Simulation summary

rigid-ion Morse (force field) predicts that rutile tin(IV) oxide [P4₂/mnm, No. 136] ((100) biaxial strain, ε = -3%) has an energy relative to the unstrained cell of 22.87 meV/atom and a mean in-plane stress, positive in tension of -10.43 GPa. PET-MAD-S 1.6 (machine-learned potential) gives TiNb₃Ga₄ [Pmm2, No. 25] (+3% biaxial (001) strain at constant perpendicular cell length) an energy relative to the unstrained cell of 28.33 meV/atom and a mean in-plane stress, positive in tension of 8.650 GPa. r2SCAN gives Mg₃HgZnS₅ [R3m, No. 160] ((112̄0) biaxial strain, ε = +1%) an energy relative to the unstrained cell of 1.403 meV/atom and a mean in-plane stress, positive in tension of 1.031 GPa. EAM (force field) predicts that NiTi [P-3] (-0.5% uniaxial strain along [0001]) (remark: doubtful) has an energy relative to the unstrained cell of 0.252 meV/atom and a uniaxial stress, positive in tension of -1.149 GPa.